HSE06 hybrid DFT predicts that an oxygen interstitial in MgO (charge -1, spin 1/2, about D3d symmetry, nucleus: Mg with 6 O at 2.11 to 2.17 Å, 2.63 Å from the atom with the most spin, mean of 2 alike) (remark: this charge is never the stable one; the isotropic part lacks core polarization) has a ²⁵Mg A-tensor eigenvalue closest to zero of 0.39 MHz, an intermediate-magnitude principal value of the ²⁵Mg hyperfine tensor of 1.05 MHz and a principal value of A(²⁵Mg) with the greatest magnitude of 1.05 MHz.